| compound | symmetry | functional | remark | formation energy [eV/atom] |
|---|---|---|---|---|
| FePTe | P2₁/c, No. 14 | LAK | - | 0.06 |
| As₂In₅P₃ | C2, No. 5 | MACE-MPA-0 (machine-learned potential) | - | -0.24 |
| Au₃Pt₂Y | Imm2, No. 44 | r²SCAN | - | -0.65 |
| lithium cesium tungstate | I4̄, No. 82 | rSCAN | doubtful: it includes the strain energy of another functional's geometry | -2.42 |
| Ca₃Pt₆Sc₂Y | C2, No. 5 | SevenNet-l3i5 (machine-learned potential) | - | -1.04 |
| CaIrSn | P4/nmm, No. 129 | r²SCAN+SOC | - | -0.59 |
| Ga₂NiRh₃ | P3̄m1, No. 164 | PET-OMat-S (machine-learned potential) | - | -0.47 |
| AuLa₂Rh | Amm2, No. 38 | BEEF-vdW | - | -0.80 |